Calculated properties

In (Im-3m), (001) surface, 7.4 Å film / GGA-PBE (remark: doubtful: the k-mesh, or the interpolation on it, may be too coarse) / electronic density of states near the Fermi level (within about 0.2 eV): 0.350 states/eV per atom